Calculated properties

We ran r2SCAN+rVV10 on K2TeSe2 (Immm) and found that its calculated least direct gap is 0.77 eV.

We ran PBEsol on chalcopyrite CaGeN2 and found that its energy of formation is -0.76 eV/atom.

We ran anisotropic Eliashberg theory in PBEsol on Be2IrRu (Fm-3m) and found that its superconducting temperature by anisotropic Eliashberg theory is 4.7 K.

We ran r2SCAN+rVV10 on TlAuPo (Pmma) and found that its density is 10.92 g/cm³, its energy above competing phases is 40 meV/atom, its cohesive energy is 2.97 eV/atom and its states at Fermi level is 0.11 per eV per atom.

We ran r2SCAN+rVV10 on TlICl (C2/c) and found that its net moment is 0.00 μB/atom.

When Zn3Pt4Ge5 (P-43m) is calculated with r2SCAN, the width of the hyperbolic range of photon energy is 0.00 eV, the least plasma energy over polarisations is 5.52 eV and the contrast of the reflectance between polarisations at 633 nm is 0 points.

We ran r2SCAN+rVV10 on Ga3Te4Cl (Cm) and found that its density is 5.04 g/cm³, its energy above competing phases is 14 meV/atom and its cohesive energy is 3.11 eV/atom.

When cubic perovskite potassium manganese chloride is calculated with r2SCAN+U+rVV10, the net moment is 0.00 μB/atom.

When LuMgIn2 (Cmcm) is calculated with r2SCAN, the net moment is 0.00 μB/atom.

When Al3CuFe (P3m1) is calculated with r2SCAN, the share of sunlight that a flat surface absorbs is 47 %, the transmittance of daylight through a film 200 nm thick is 0.0 %, the reflectance at 633 nm is 42 %, the plasmonic quality −ε1/ε2 at 633 nm is 0.00 and the contrast of the reflectance between polarisations at 633 nm is 0 points.

We ran r2SCAN on a (001)-oriented surface of CuLa3Ge2 (Pnma) and found that its surface energy is 0.87 J/m2.

When 1T-lithium titanium disulfide is calculated with r2SCAN, the energy of formation is -1.63 eV/atom.

When Pd4Zr3As4 (P-43m) is calculated with r2SCAN+rVV10, the energy of formation is -0.79 eV/atom.

When Li4H3 (P-3m1) is calculated with rev-vdW-DF2, the calculated band gap is 0.00 eV.

When Ca2NaAsTe4 (Cm) is calculated with r2SCAN, the net moment is 0.00 μB/atom.

We ran r2SCAN+rVV10 on potassium hexaiodotellurate (K2TeI6) (P2_1/c) and found that its density-of-states mass of the electrons is 0.97 mₑ, its electron mass in the lightest direction is 0.57 mₑ, its electron mass in the heaviest direction is 1.17 mₑ, its electrons' distance to the next band at their edge is 0.02 eV, its density-of-states mass of the holes is 2.37 mₑ and its hole mass in the lightest direction is 0.87 mₑ.

When Ni12Zr2P7 (P-6) is calculated with r2SCAN, for the best-conducting or the mean polarisation (remark: above a zero of ε1 at 0.12 eV that is too damped to count), the energy of the lowest plasmon for the best-conducting or the mean polarisation is 21.26 eV.

When Cs2UO4 (I4/mmm) (temperature: 300) is calculated with Boltzmann equation in PET-OMat, on a structure that the potential relaxed and DFT didn't, the share of the lattice thermal conductivity that is tunnelling between modes at 300 K by the Boltzmann equation in a learned potential is 6 %, the share of the heat-carrying phonons' scattering that is by four-phonon collisions at 300 K by the Boltzmann equation in a learned potential is 12 % and the free path beyond which half of the heat is carried at 300 K by the Boltzmann equation in a learned potential is 9.9 nm.

We ran PBEsol on LiB (P63/mmc) and found that its resistivity at 300 K of a square wire 8 nm wide is 9.8 μΩ cm.

We ran linear response in PBEsol on AuLa2 (Cmc2_1) and found that its electron-phonon coupling λ is 0.64.

We ran r2SCAN on HfLi2P2 (P-3m1) and found that its energy of formation is -1.07 eV/atom.

When GaMg3 (I4/mmm) is calculated with r2SCAN, the volume is 20.1 Å³/atom.

When Y2B3H (R-3m) is calculated with a learned potential, on a structure that the potential relaxed and DFT didn't, the volume by a learned potential, on a structure that it relaxed and DFT didn't is 11.74 Å³ per atom, the formation energy by a learned potential, on a structure that it relaxed and DFT didn't is -0.636 eV per atom and the energy above rivals by a learned potential, on a structure that it relaxed and DFT didn't is 47 meV per atom.

When SrCuScS3 (Cmcm) is calculated with an independent-particle absorption spectrum (r2SCAN, shifted to HSE06's gap), the electronic permittivity by independent particles is 6.44, the long-wave birefringence by independent particles is 0.139, the long-wave refractive index by independent particles is 2.54, the spread of the onset of absorption between polarisations is 0.68 eV and the calculated height of the onset of absorption above the band gap is 0.66 eV.